## HfZrS₂Te₂ [P2/m], two-dimensional structure, 2 layers
r²SCAN+rVV10 results
cleavage energy: 0.3 J/m2

## Y₂Rh₃PdIn₂ [P3m1], neutral Y antisite on the In site (YIn) (next to 6 Rh), 32-atom cell
r2SCAN results
mean outward shift of the defect site's first shell of neighbours: 0.031 Å
largest shift of a host atom: 0.159 Å

## PdPtSe2O6 [P-1]
PBEsol+DMFT results
largest lasting moment of a d shell in the paramagnet: 0.000 μB
largest instantaneous moment of a d shell: 0.799 μB

## SrRuZnP [P4/nmm]
HSE06 results
remark: doubtful: it includes the strain energy of another functional's geometry
formation energy: -0.7 eV/atom